Simulation summary

Compound  Space group  Theory  Remark  Total magnetic moment per atom [Bohr magnetons per atom]
AuHfTiO5  Pbcn, #60  HSE06  -  0.00
YNiAuZn3  R3m, #160  r2SCAN  -  0.00
Li(CF4)2(PF6)  R3, #146  r²SCAN+rVV10  -  0.00
Th2HfTaSb2  P-4m2  r2SCAN  -  0.00
AuCrF3  P-1, #2  r²SCAN+U  the magnetic order is undecided  0.01
ZnHfRuO6  P321  r2SCAN  the magnetic order is undecided  0.22
WSbO5  C2/c, #15  r²SCAN+rVV10  -  0.00
GaCl2F  P-1, #2  r²SCAN+rVV10  -  0.00
Pr2MgCrO6  P-1  HSE06  4f moments left out  0.00
RhVOF4  Cc, #9  r²SCAN+U  the magnetic order is undecided  0.29
Hf2ON2  C2/c, #15  HSE06  -  0.00
MnAu6Zn  Pcca, #54  r2SCAN  the magnetic order is undecided  0.56